{"formula": "WSe3", "sg": "Im-3", "case": "-2% biaxial strain in the (001) plane", "xc": "GGA-PBEsol", "lowest optical phonon frequency at Γ (imaginary shown as negative) [cm^-1]": 91.14}